MgF2(110) facet, top Mg atom (originally bonded to 5 F) carrying 1 py (py = pyridine), lateral cell area of 1.58 nm² by r²SCAN+rVV10 → atomic charge of Mg from Bader analysis 1.79 e, total ligand charge from Bader analysis 0.04 e, outward atomic displacement of Mg 0.19 Å, length of the shortest bond between Mg and a surface atom 2.00 Å, N_b(Mg–surface), remaining 5
bare MgO(100), top Mg atom (originally bonded to 5 O) carrying 2 acac (the surface has 2 H on its O atoms), 1.41 nm² cell by r²SCAN+rVV10 (remark: a state may be metastable; crowded by its periodic images) → atomic charge of Mg from Bader analysis 1.76 e, total ligand charge from Bader analysis -1.83 e, outward atomic displacement of Mg 1.11 Å, length of the shortest bond between Mg and a surface atom 2.02 Å, N_b(Mg–surface), remaining 2
zincblende AlAs, interstitial magnesium atom (Mg_{i}) by DFT (r2SCAN) → Bader charge of the Mg atom in charge state +2 1.63 e
wurtzite InN, interstitial magnesium atom (Mg_{i}) by DFT (r2SCAN) → Bader charge of the Mg atom in charge state +2 1.69 e
MgCl2(10-14) facet, top Mg atom (originally bonded to 5 Cl) carrying 1 DME (DME = 1,2-dimethoxyethane), lateral cell area of 1.56 nm² by r²SCAN+rVV10 → atomic charge of Mg from Bader analysis 1.75 e, total ligand charge from Bader analysis -0.02 e, outward atomic displacement of Mg 0.33 Å, length of the shortest bond between Mg and a surface atom 2.39 Å, N_b(Mg–surface), remaining 5
monoclinic As2Se3 [No. 14], interstitial magnesium atom (Mg_{i}) by r²SCAN+rVV10 → Bader charge of the Mg atom in charge state +2 1.66 e, Bader charge of the Mg atom in charge state +1 1.66 e, Bader charge of the Mg atom in charge state 0 1.66 e
monoclinic HfO2 [P21/c], Mg on Hf's site by DFT (r2SCAN) (remark: this charge state isn't settled) → Bader charge of the Mg atom in charge state +1 1.77 e
YAl3N4 [Cm], Mg on Al's site, an ordered alloy, on the 2a site with 4 N neighbours at a mean 1.95 Å by DFT (r2SCAN) → Bader charge of the Mg atom in charge state +1 1.69 e, Bader charge of the Mg atom in charge state -1 1.69 e